{"formula": "Sn4TiS5Se5", "case": "neutral missing selenium atom (site 1 of 5) in a sheet, 30-atom cell", "xc": "r²SCAN+D3(BJ)-ATM", "EA [eV]": 5.24}
{"formula": "Ag2PdO2", "sg": "C2/m", "case": "(110) surface, 11.3 Å film", "xc": "mBEEF", "EA [eV]": 5.18}
{"formula": "lutetium orthoaluminate (LuAlO3)", "sg": "Pnma", "case": "(001) surface, 7.6 Å film", "xc": "DFT-HSE06", "EA [eV]": 2.30}
{"formula": "calcium pyrotantalate (Ca2Ta2O7)", "sg": "C2/m", "case": "(110) surface, 10.9 Å film", "xc": "HSE12+SOC", "EA [eV]": 1.81}
{"formula": "rutile tin(IV) oxide(101) slab", "case": "5.3 Å film", "xc": "DFT-r2SCAN", "EA [eV]": 6.14, "experiment": "SnO2 (P42/mnm): electron affinity 4.9 eV"}
{"formula": "ScInN2", "sg": "Pmma", "case": "(100) surface, 11.3 Å film", "xc": "DFT-HSE06", "EA [eV]": 3.50}
{"formula": "BiKSeTe(11-20) slab", "sg": "R3m", "case": "10.9 Å film", "xc": "GAM", "EA [eV]": 3.22}
{"formula": "Ga2In4Te3Se3", "sg": "Cm", "case": "sheet, 1 layer", "xc": "rVV10", "remark": "doubtful", "EA [eV]": 4.47}
{"formula": "AgTlI2", "sg": "I4/mcm", "case": "(100) surface, 4.1 Å film", "xc": "DFT-HSE06", "EA [eV]": 3.27}
{"formula": "HgZn2S3", "sg": "Cmc21", "case": "(010) surface, 10.2 Å film", "xc": "r²SCAN+D4", "EA [eV]": 4.38}
{"formula": "Al2GaBN4(100) slab", "sg": "I-4", "case": "8.5 Å film", "xc": "r²SCAN+D3(BJ)-ATM", "remark": "doubtful: a missing or small moment may come from starting with too little spin, or none", "EA [eV]": 5.86}
{"formula": "ZrSSe", "sg": "P2/m", "case": "sheet, 2 layers", "xc": "vdW-DF3-opt2", "EA [eV]": 5.54}
{"formula": "ZrLa2CaO6(10-10) slab", "sg": "R-3", "case": "5.2 Å film", "xc": "HISS+SOC", "EA [eV]": 1.52}
{"formula": "CdAg2SiTe4(100) slab", "sg": "I-42m", "case": "9.4 Å film", "xc": "DFT-PBEsol", "EA [eV]": 4.67}
{"formula": "ordered HfSTe0.5Se0.5", "case": "sheet", "xc": "DFT-r2SCAN", "EA [eV]": 4.88}
{"formula": "Pb2CaO2Cl2", "case": "neutral missing oxygen atom in a sheet, 35-atom cell", "xc": "DFT-r2SCAN", "EA [eV]": 2.99}
{"formula": "RbAuTe", "sg": "P63/mmc", "case": "(11-20) surface, 9.4 Å film", "xc": "rSCAN", "EA [eV]": 2.38}
{"formula": "ordered AlP0.4As0.2Sb0.4(100) slab", "sg": "Imm2", "case": "8.2 Å film", "xc": "HISS+SOC", "EA [eV]": 4.02}
{"formula": "ordered Mg0.4Cd0.6S0.8Se0.2(100) slab", "sg": "Imm2", "case": "8.2 Å film", "xc": "DFT-PBEsol", "EA [eV]": 4.08}
{"formula": "ZrHfN2O(100) slab", "sg": "I4mm", "case": "8.0 Å film", "xc": "DFT-r2SCAN", "EA [eV]": 2.17}
{"formula": "gadolinium orthovanadate (GdVO4)", "case": "(100) film, about 7 Å thick", "xc": "DFT-HSE06", "EA [eV]": 3.71}
{"formula": "ZnVO3", "sg": "Cmcm", "case": "(010) surface, 20.3 Å film", "xc": "DFT-r2SCAN", "EA [eV]": 4.46}
{"formula": "rutile TiO2", "sg": "P42/mnm", "case": "(001) surface, 5.9 Å film", "xc": "DFT (LDA)", "EA [eV]": 4.24, "experiment": "TiO2 (rutile, P42/mnm): electron affinity 3.9 eV (approximate)"}
{"formula": "VSnPt2Se8", "sg": "C2/m", "case": "sheet, 2 layers", "xc": "r²SCAN+rVV10", "EA [eV]": 5.24}
{"formula": "Lu2S2Te(010) slab", "sg": "Immm", "case": "10.4 Å film", "xc": "DFT (LDA)", "EA [eV]": 3.90}
{"formula": "antifluorite magnesium methanide(110) slab", "case": "7.7 Å film", "xc": "HISS", "EA [eV]": 3.11}
{"formula": "AuCoF6", "case": "sheet", "xc": "BEEF-vdW", "EA [eV]": 7.77}
{"formula": "Hg2MgTe3(010) slab", "sg": "Imm2", "case": "20.6 Å film", "xc": "DFT-r2SCAN", "EA [eV]": 4.55}
{"formula": "MnNaRb2O4(010) slab", "sg": "P21/m", "case": "11.9 Å film", "xc": "r²SCAN+rVV10", "EA [eV]": 2.16}
{"formula": "CsCoF3", "sg": "P63/mmc", "case": "(11-20) surface, 9.3 Å film", "xc": "r²SCAN+rVV10", "EA [eV]": 3.60}
{"formula": "PdKH(100) slab", "sg": "Cmcm", "case": "5.4 Å film", "xc": "DFT-r2SCAN", "EA [eV]": 1.67}
{"formula": "ordered Ga0.5Al0.5Bi(110) slab", "sg": "I-42d", "case": "9.0 Å film", "xc": "MS-B86bl", "EA [eV]": 3.66}